MoTiS2Se2 (P3m1); r²SCAN+rVV10; volume per atom 20.0 A^3/atom